[DFT (PBEsol)] ordered RbSbS0.5Se1.5 in No. 1, selenium-site phosphorus (site 1 of 3), sublattice concentration 1/12: net spin magnetic moment per cell = 1 μB, largest on-site spin moment = 0.248 μB